Ta3TiGe2Si6 in C2
functional: DFT (PBE)
mean bond length at the Ti site for 10-fold coordination: 2.724 angstrom
mean bond length at the Ta site for 10-fold coordination: 2.745 angstrom